Task: estimate the MS0 result for SrAg2SnS4 (space group #23) (uniaxial strain ε = -0.8% along [010]).
Answer: mean atomic volume 24.6 Å³ per atom

Q: What does AM05 give for Li2TaNbO6 (space group #44)?
A: The electron effective mass is 0.55 m_0.

Q: What does HSE06+D3(BJ) give for C8H9NSe (space group P-1) (-0.75% biaxial strain in the (001) plane)?
A: The theoretical smallest direct gap is 2.969 eV.

Q: What does RPA@r²SCAN give for TiNi2Al (space group #123)?
A: The formation energy is -0.49 eV/atom.

Task: estimate the PET-MAD-S 1.6 (machine-learned potential) result for TaIr2 (space group P6422).
Answer: lowest optical phonon frequency at Γ (imaginary shown as negative) -84.86 1/cm

Q: What does HISS give for Zr3Pd2PtIn3 (space group #189)?
A: The theoretical energy band gap is 0.00 eV.

Q: What does r2SCAN give for Ba3Ga2O6 (space group #139) (at a pressure of 5 GPa)?
A: The harmonic mean of the directional hole effective masses is 1.187 m_0.

Task: estimate the r2SCAN result for ScIn2AlN4 (space group P4/mmm).
Answer: cell parameter a 4.505 angstrom, unit-cell parameter c 4.523 angstrom, ρ_calc 6.469 g/cm^3 and mean distance to the closest neighbouring atom 2.253 angstrom